DFT results

| Compound | Space group | Case | Theory | Remark | Result |
|---|---|---|---|---|---|
| Ba4Au2AsP | P2/m | electrons | HSE06 + SOC | - | Seebeck coefficient at 600 K (doping 1e+18 per cm³) -541 μV/K; Seebeck coefficient at 600 K (doping 1e+19 per cm³) -346 μV/K; Seebeck coefficient at 600 K (doping 1e+20 per cm³) -166 μV/K; Seebeck coefficient at 600 K (doping 1e+21 per cm³) -54 μV/K |
| LaMoO₅ | #14 | conduction electrons | r²SCAN + SOC | - | Seebeck coefficient at 600 K (doping 1e+18 per cm³) -730 μV/K; Seebeck coefficient at 600 K (doping 1e+19 per cm³) -531 μV/K; Seebeck coefficient at 600 K (doping 1e+20 per cm³) -333 μV/K; Seebeck coefficient at 600 K (doping 1e+21 per cm³) -141 μV/K |
| H-type lanthanum pyrosilicate | #2 | conduction electrons | r²SCAN + SOC | The electrons are so heavy that they may hop rather than move in bands, which the calculation assumes | Seebeck coefficient at 600 K (doping 1e+18 per cm³) -900 μV/K; Seebeck coefficient at 600 K (doping 1e+19 per cm³) -702 μV/K; Seebeck coefficient at 600 K (doping 1e+20 per cm³) -504 μV/K; Seebeck coefficient at 600 K (doping 1e+21 per cm³) -304 μV/K |
| caesium uranate (Cs₂UO₄) | #139 | holes | r²SCAN + SOC | - | Seebeck coefficient at 600 K (doping 1e+18 per cm³) 646 μV/K; Seebeck coefficient at 600 K (doping 1e+19 per cm³) 448 μV/K; Seebeck coefficient at 600 K (doping 1e+20 per cm³) 257 μV/K; Seebeck coefficient at 600 K (doping 1e+21 per cm³) 111 μV/K |
| BaMg₂(AsO₄)₂ | #148 | conduction electrons | r²SCAN + SOC | - | Seebeck coefficient at 600 K (doping 1e+18 per cm³) -482 μV/K; Seebeck coefficient at 600 K (doping 1e+19 per cm³) -287 μV/K; Seebeck coefficient at 600 K (doping 1e+20 per cm³) -116 μV/K |
| ordered Cd₀.₂₅Zn₀.₇₅Se | #115 | conduction electrons | r²SCAN + SOC | - | Seebeck coefficient at 600 K (doping 1e+18 per cm³) -317 μV/K; Seebeck coefficient at 600 K (doping 1e+19 per cm³) -141 μV/K; Seebeck coefficient at 600 K (doping 1e+20 per cm³) -43 μV/K |
| BaSrYNbO₆ | #2 | holes | r²SCAN + SOC | - | Seebeck coefficient at 600 K (doping 1e+18 per cm³) 849 μV/K; Seebeck coefficient at 600 K (doping 1e+19 per cm³) 651 μV/K; Seebeck coefficient at 600 K (doping 1e+20 per cm³) 452 μV/K; Seebeck coefficient at 600 K (doping 1e+21 per cm³) 254 μV/K |
| Cs₂Hg₃Sn₂S₈ | #2 | holes | r²SCAN + SOC | - | Seebeck coefficient at 600 K (doping 1e+18 per cm³) 702 μV/K; Seebeck coefficient at 600 K (doping 1e+19 per cm³) 504 μV/K; Seebeck coefficient at 600 K (doping 1e+20 per cm³) 309 μV/K; Seebeck coefficient at 600 K (doping 1e+21 per cm³) 134 μV/K |
| stannite Cu₂ZnGeTe₄ | - | holes | r²SCAN + SOC | The undoped crystal's own electrons and holes change the coefficient by 10 μV/K or more up to 10²⁰ per cm³ at 300 K, up to 10²⁰ at 600 K and up to 10²⁰ at 900 K, and the second set's often at heavier doping and lower temperature too. Those values, of which some even have their sign reversed, hang on the overlap, and on giving electrons and holes the same relaxation time. r2SCAN can close a real gap. HSE06 gives these bands a gap of 0.22 eV | Seebeck coefficient at 600 K (doping 1e+18 per cm³) -7 μV/K; Seebeck coefficient at 600 K (doping 1e+19 per cm³) -4 μV/K; Seebeck coefficient at 600 K (doping 1e+20 per cm³) 32 μV/K; Seebeck coefficient at 600 K (doping 1e+21 per cm³) 66 μV/K |
| Cu₂ZrS₃ | #12 | holes | r²SCAN + SOC | The undoped crystal's own electrons and holes change the coefficient by 10 μV/K or more up to 10¹⁸ per cm³ at 600 K and up to 10¹⁹ at 900 K, and the second set's often at heavier doping and lower temperature too. Those values, of which some even have their sign reversed, hang on the gap, and on giving electrons and holes the same relaxation time. r2SCAN usually makes a gap too narrow. HSE06 gives these bands a gap of 1.39 eV | Seebeck coefficient at 600 K (doping 1e+18 per cm³) 548 μV/K; Seebeck coefficient at 600 K (doping 1e+19 per cm³) 532 μV/K; Seebeck coefficient at 600 K (doping 1e+20 per cm³) 338 μV/K; Seebeck coefficient at 600 K (doping 1e+21 per cm³) 158 μV/K |
| dilithium peroxide (Li₂O₂) | #62 | conduction electrons | r²SCAN + SOC | - | Seebeck coefficient at 600 K (doping 1e+18 per cm³) -806 μV/K; Seebeck coefficient at 600 K (doping 1e+19 per cm³) -608 μV/K; Seebeck coefficient at 600 K (doping 1e+20 per cm³) -410 μV/K; Seebeck coefficient at 600 K (doping 1e+21 per cm³) -214 μV/K |
| tricalcium divanadate (Ca₃V₂O₈) | #12 | conduction electrons | r²SCAN + SOC | - | Seebeck coefficient at 600 K (doping 1e+18 per cm³) -756 μV/K; Seebeck coefficient at 600 K (doping 1e+19 per cm³) -558 μV/K; Seebeck coefficient at 600 K (doping 1e+20 per cm³) -360 μV/K; Seebeck coefficient at 600 K (doping 1e+21 per cm³) -170 μV/K |
| BaSrMgSb₂ | #36 | conduction electrons | HSE06 + SOC | - | Seebeck coefficient at 600 K (doping 1e+18 per cm³) -462 μV/K; Seebeck coefficient at 600 K (doping 1e+19 per cm³) -268 μV/K; Seebeck coefficient at 600 K (doping 1e+20 per cm³) -104 μV/K |
| Cs2Te | Pnma | holes | HSE06 + SOC | - | Seebeck coefficient at 600 K (doping 1e+18 per cm³) 694 μV/K; Seebeck coefficient at 600 K (doping 1e+19 per cm³) 496 μV/K; Seebeck coefficient at 600 K (doping 1e+20 per cm³) 302 μV/K; Seebeck coefficient at 600 K (doping 1e+21 per cm³) 125 μV/K |
| Na2HPO4 | P21/c | holes | HSE06 + SOC | The holes are so heavy that they may hop rather than move in bands, which the calculation assumes | Seebeck coefficient at 600 K (doping 1e+18 per cm³) 842 μV/K; Seebeck coefficient at 600 K (doping 1e+19 per cm³) 643 μV/K; Seebeck coefficient at 600 K (doping 1e+20 per cm³) 444 μV/K; Seebeck coefficient at 600 K (doping 1e+21 per cm³) 244 μV/K |
| BiZnF₅ | #15 | conduction electrons | HSE06 + SOC | - | Seebeck coefficient at 600 K (doping 1e+18 per cm³) -671 μV/K; Seebeck coefficient at 600 K (doping 1e+19 per cm³) -473 μV/K; Seebeck coefficient at 600 K (doping 1e+20 per cm³) -278 μV/K; Seebeck coefficient at 600 K (doping 1e+21 per cm³) -103 μV/K |